## K2Li2SnTe4 (Fmm2), (110) surface, 8.6 Å film
LDA results
remark: doubtful: it includes the strain energy of another functional's geometry
surface energy: 0.33 J/m2

## intermetallic RhAg8 (I4/mmm, tetragonal), (001) surface plane, thickness t = 4.1 Å
r2SCAN results
surface energy: 1.16 J/m2

## iridium silicide Ir3Si (I4/mcm, tetragonal), (101) surface plane, thickness t = 4.4 Å
r2SCAN results
surface energy: 2.39 J/m2

## TaNb8 (I4/mmm), (100) surface, 4.9 Å film
LDA results
remark: doubtful: it includes the strain energy of another functional's geometry
surface energy: 2.64 J/m2

## TaNb2WC4 (R3m), (11-20) surface, 6.3 Å film
PBEsol results
surface energy: 3.22 J/m2

## intermetallic FeCoNi2 (P-3m1, trigonal), (10-10) surface plane, thickness t = 4.3 Å
SevenNet-0 (machine-learned potential) results
surface energy: 1.96 J/m2

## intermetallic MgTiZn (P4/nmm, tetragonal), (001) surface plane, thickness t = 10.3 Å
LDA results
remark: doubtful: it includes the strain energy of another functional's geometry
surface energy: 0.82 J/m2

## intermetallic Ru3RhAl4 (I4/mmm, tetragonal), (100) surface plane, thickness t = 8.4 Å
PBEsol results
surface energy: 2.53 J/m2

## Ti4C2GeSn (P-6m2, hexagonal), (11-20) surface plane, thickness t = 4.7 Å
vdW-DF results
remark: doubtful: it includes the strain energy of another functional's geometry
surface energy: 2.09 J/m2

## titanium molybdenum carbide Ti3MoC3 (Cmcm, orthorhombic), (001) surface plane, thickness t = 4.3 Å
LDA results
remark: doubtful: it includes the strain energy of another functional's geometry
surface energy: 2.23 J/m2

## europium nickel germanide EuNiGe3 (I4mm, tetragonal), (100) surface plane, thickness t = 8.6 Å
r2SCAN results
surface energy: 0.87 J/m2

## barium aluminum germanide BaAl2Ge2 (I4/mmm, tetragonal), (101) surface plane, thickness t = 4.0 Å
r2SCAN results
remark: doubtful: it includes the strain energy of another functional's geometry
surface energy: 0.77 J/m2

## intermetallic Mn2Fe5 (P-1, triclinic), (001) surface plane, thickness t = 12.3 Å
HSE06 results
remark: doubtful: it includes the strain energy of another functional's geometry
surface energy: 1.63 J/m2

## intermetallic Ti3Ru (Immm, orthorhombic), (010) surface plane, thickness t = 6.7 Å
rMS-RPBEl results
remark: doubtful: it includes the strain energy of another functional's geometry
surface energy: 2.19 J/m2

## magnesium copper phosphide MgCuP (P-62m, hexagonal), (10-10) surface plane, thickness t = 5.4 Å
PBEsol results
surface energy: 1.27 J/m2

## intermetallic IrGa2 (P-62m, hexagonal), (10-10) surface plane, thickness t = 18.4 Å
r2SCAN+SOC results
remark: doubtful: it includes the strain energy of another functional's geometry
surface energy: 1.41 J/m2

## InSbTe2 (R3m, rhombohedral), (11-20) surface plane, thickness t = 10.7 Å
PBEsol results
surface energy: 0.32 J/m2

## Fe2CoNi2 (R-3m), (10-11) surface, 8.6 Å film
r2SCAN+rVV10 results
remark: doubtful: it includes the strain energy of another functional's geometry
surface energy: 2.69 J/m2

## PbSn2SSe2 (I4/mmm), (110) surface, 11.8 Å film
PBEsol results
surface energy: 0.23 J/m2

## intermetallic CoNiCu6 (P3m1, trigonal), (11-20) surface plane, thickness t = 6.2 Å
r2SCAN results
surface energy: 1.97 J/m2

## intermetallic Ag7Cu2 (C2/m, monoclinic), (100) surface plane, thickness t = 17.3 Å
PET-MAD-S 1.6 (machine-learned potential) results
surface energy: 1.30 J/m2

## intermetallic PrAuAl (Pnma, orthorhombic), (010) surface plane, thickness t = 4.5 Å
PET-OMat-S (machine-learned potential) results
surface energy: 1.03 J/m2

## Pd5Ni (R32), (10-10) surface, 5.4 Å film
HSE06 results
remark: doubtful: it includes the strain energy of another functional's geometry
surface energy: 1.40 J/m2

## intermetallic Cu2Al (P-3m1, trigonal), (10-10) surface plane, thickness t = 14.2 Å
PBEsol results
remark: doubtful: the cells may differ in a second way, such as a distortion that only some of them made, so their differences needn't come from the stated change
surface energy: 1.66 J/m2

## ZrPd2Al5 (I4/mmm), (100) surface, 4.1 Å film
MACE-MPA-0 (machine-learned potential) results
surface energy: 1.51 J/m2

## intermetallic Ti2V2Mn (I4/mmm, tetragonal), (110) surface plane, thickness t = 4.3 Å
PET-OMat-S (machine-learned potential) results
surface energy: 2.10 J/m2

## iron silicide Fe2Si (P-3m1, trigonal), (11-20) surface plane, thickness t = 3.9 Å
MACE-MPA-0 (machine-learned potential) results
surface energy: 2.09 J/m2

## WSnS3Te (Imm2), (110) surface, 10.5 Å film
PBEsol results
surface energy: 0.33 J/m2

## Sr2SbSnP (P21/m), (010) surface, 17.6 Å film
r2SCAN+SOC results
remark: doubtful: it includes the strain energy of another functional's geometry
surface energy: 0.62 J/m2

## intermetallic Sc5Ru4Pt (P4/mmm, tetragonal), (101) surface plane, thickness t = 12.5 Å
HSE06 results
remark: doubtful: it includes the strain energy of another functional's geometry
surface energy: 2.31 J/m2

## Sc3As2S (P-3m1, trigonal), (10-10) surface plane, thickness t = 16.3 Å
r2SCAN+D3(BJ) results
surface energy: 2.22 J/m2

## intermetallic RuRh2Ga3 (P4/mmm, tetragonal), (101) surface plane, thickness t = 8.5 Å
r2SCAN results
surface energy: 2.17 J/m2